At the r2SCAN meta-GGA level, Al2CoPt2MnTi2 (C2) (remark: not the ground state) shows a density of states within about 0.4 eV of the Fermi level of 0.261 states/eV per atom, a spin polarisation near the Fermi level of 34.97 % and a largest spin moment on one atom of 1.673 μB.
According to LAK, TaMoVO6 (P42nm) (remark: not the ground state; doubtful) has a density of states within about 0.4 eV of the Fermi level of 0.389 states/eV per atom.
According to OFR2, ordered NbReS2.5Te1.5 (P3m1) has a density of states within about 0.4 eV of the Fermi level of 0.756 states/eV per atom.
At the DFT (PBEsol) level, Y3MgLi2S6 (C2/m) shows a density of states within about 0.4 eV of the Fermi level of 0.219 states/eV per atom, a shear modulus (Hill average) of 40.88 GPa, a Young's modulus (Hill average) of 101.4 GPa, a Poisson's ratio (Hill average) of 0.240, a longitudinal speed of sound in a polycrystal of 5.779 km/s and a transverse speed of sound in a polycrystal of 3.378 km/s.
At the SOGGA level, NiRu8MoTa2 (P3m1) shows a density of states within about 0.4 eV of the Fermi level of 1.146 states/eV per atom.
At the TM level, ordered Hf0.75Ti0.25Se1.75Te0.25 (P3m1) (same cell size and shape as Hf3ZrSe7Te) shows a density of states within about 0.4 eV of the Fermi level of 0.231 states/eV per atom.
According to r2SCAN meta-GGA, Co2ZrSiGe (I4mm) has a density of states within about 0.4 eV of the Fermi level of 0.557 states/eV per atom.
According to vdW-DF2, VAlO3 (C2/m) (↑↑↓ spin order) has a density of states within about 0.4 eV of the Fermi level of 0.381 states/eV per atom, a spin polarisation near the Fermi level of 36.84 %, a largest spin moment on one atom of 1.661 μB and an energy relative to the parallel start of 17.36 meV per V atom.
According to DFT (PBEsol), NiPtCu4 (Pm) has a density of states within about 0.4 eV of the Fermi level of 0.591 states/eV per atom.
At the vdW-DF-C09 level, Bi2Ag8Sb (C2/m) shows a density of states within about 0.4 eV of the Fermi level of 0.297 states/eV per atom.
According to r²SCAN+rVV10, SnIn2Se4 (R-3m) (R-3m order with 20% unlike pairs) has a density of states within about 0.4 eV of the Fermi level of 0.246 states/eV per atom and an energy relative to the R-3m order with 40% unlike pairs of 5.413 meV/atom.
According to r2SCAN meta-GGA, platinum(II,IV) oxide (Pm-3n) has a density of states within about 0.4 eV of the Fermi level of 0.619 states/eV per atom.
According to WC, Ba3Sr3Pb2SbGe3 (C2) has a density of states within about 0.4 eV of the Fermi level of 0.512 states/eV per atom.
At the r2SCAN meta-GGA level, In5Zn2Hf4 (P2/m) shows a density of states within about 0.4 eV of the Fermi level of 0.352 states/eV per atom.
At the r2SCAN meta-GGA level, Ga2Al5N4Bi3 (R3m) shows a density of states within about 0.4 eV of the Fermi level of 0.193 states/eV per atom.
At the DFT (PBEsol) level, Ru2MnAs (P4/mmm) (parallel spin alignment) shows a density of states within about 0.4 eV of the Fermi level of 0.627 states/eV per atom, a spin polarisation near the Fermi level of 47.52 % and a largest spin moment on one atom of 3.234 μB.
At the DFT (PBEsol) level, MnPdLaGe2 (I-4m2) (parallel spin alignment) shows a density of states within about 0.4 eV of the Fermi level of 0.578 states/eV per atom, a spin polarisation near the Fermi level of -4.34 % and a largest spin moment on one atom of 3.340 μB.
At the r2SCAN meta-GGA level, Sc5Sb3S (P63/mcm) shows a density of states within about 0.4 eV of the Fermi level of 0.680 states/eV per atom.
At the r2SCAN meta-GGA level, MnSiN2 (R-3m) (remark: not the ground state) shows a density of states within about 0.4 eV of the Fermi level of 0.227 states/eV per atom and a largest spin moment on one atom of 2.863 μB.
At the SOGGA level, NiPt4Mn3 (Cmmm) shows a density of states within about 0.4 eV of the Fermi level of 0.902 states/eV per atom and a largest spin moment on one atom of 3.473 μB.
At the r²SCAN+rVV10 level, Sn3Ta2S6Se4 (P3m1) (at p = 1.5 GPa) shows a density of states within about 0.4 eV of the Fermi level of 0.256 states/eV per atom.
According to DFT (PBEsol), Ni2PdFe2Mn (Pmmm) (at p = 1.5 GPa) has a density of states within about 0.4 eV of the Fermi level of 0.965 states/eV per atom and a largest spin moment on one atom of 2.868 μB.
According to mBEEF, ordered NbMo0.5W0.5Se5 (P-4m2) has a density of states within about 0.4 eV of the Fermi level of 0.433 states/eV per atom.
At the DFT (PBEsol) level, Cu5RuAl6 (Cmmm) shows a density of states within about 0.4 eV of the Fermi level of 0.253 states/eV per atom, a shear modulus (Hill average) of 58.95 GPa, a Young's modulus (Hill average) of 155.9 GPa, a Poisson's ratio (Hill average) of 0.323, a longitudinal speed of sound in a polycrystal of 6.015 km/s and a transverse speed of sound in a polycrystal of 3.077 km/s.